First-principles data

CCHCHCCHC/RuAl(110) with mixed Al/Ru termination by r2SCAN+rVV10//rev-vdW-DF2 (remark: the same calculation in rev-vdW-DF2 missed its lab check; the slab's lower magnetic state isn't used) -> formation energy ΔE_f with respect to gaseous CH₄ and H₂ 7.19 eV
InP [F-43m], ordered alloy with N on 1 of 8 P sites, neutral In8P7N cell of symmetry F-43m, in shear on (111) along [11-2], other stresses relaxed by DFT-r2SCAN -> d(In–P) of the most stretched bond at shear strain γ = 0% 2.583 Å, d(In–P) of the most stretched bond at shear strain γ = 1.4% 2.585 Å, d(In–P) of the most stretched bond at shear strain γ = 3.5% 2.590 Å, d(In–P) of the most stretched bond at shear strain γ = 7% 2.598 Å, d(In–P) of the most stretched bond at shear strain γ = 10.5% 2.609 Å, d(In–P) of the most stretched bond at shear strain γ = 14% 2.622 Å
near-interface Ga_Al in an a-Al₂O₃/a-InGa₃Zn₂O₈ stack, 0.3 Å into the amorphous Al2O3 from interface 2, at a site bonded to 4 O, Fermi level at the VBM of amorphous InGa3Zn2O8, against α-Ga and fcc Al by DFT-r2SCAN (remark: one site in one model; not checked against measurements) -> defect formation energy in charge state +2 2.71 eV, defect formation energy in charge state +1 2.87 eV, defect formation energy in charge state 0 2.94 eV
amorphous Ta3N5, reaction Ta-N + CH3OH → Ta-OCH3 + H-N of one molecule with one Ta-N bond, mean over 3 typical bonds by r2SCAN on r2SCAN+rVV10 geometries (remark: the same calculation in r2SCAN+rVV10 missed its lab check on reaction energies; a learned potential made the glass; the search is unsure in glasses with a metal; many such bonds gave no path; at some sites the attacked bond doesn't fully break) -> energy of reaction from the separated gas molecule and glass, negative when energetically favored 3.06 eV